Computed values

crystal	space group	case	functional	remark	density of states within about 0.2 eV of the Fermi level [states/eV per atom]
Pd2Ga	Pnma	(001) surface, 3.9 Å film	r²SCAN+rVV10	-	0.540
Ti2SiGe3 (100)	C2, No. 5	8.7 Å slab	rev-vdW-DF2	-	0.558
InAl2 (10-10)	P-3m1, No. 164	13.3 Å slab	PBE	-	0.446
WMoTe4	Pmn21, No. 31	2D sheet, 1 monolayer	LDA	-	0.175
HfTi2N3 (110)	I4/mmm, No. 139	6.5 Å slab	PBEsol	-	0.366
MoP2 (010)	Cmc21, No. 36	16.8 Å slab	r²SCAN	-	0.211
L10 NiZn (110)	P4/mmm, No. 123	7.7 Å slab	LDA	-	0.514
CuSnO2	P4mm, No. 99	2D sheet, thickness of 3 layers	LDA+U	doubtful	0.326